Calculated properties

* InGaZnO<sub>4</sub> (amorphous, low density, 4.75 g/cm³), O atom (bonded to 1 In, 1 Ga and 2 Zn; 2.91 Å from the defect) at interstitial H (charge +1; as a hydroxyl; nearest metals In at 2.6 Å, In at 2.6 Å, Zn at 2.8 Å, In at 2.8 Å and Zn at 3.0 Å): LAK on r2SCAN geometries (remark: such values missed their lab check; a learned potential made the glass; the sign means little, as η is near 1) ¹⁷O quadrupole coupling C_Q (eQV_zz/h) -1.87 MHz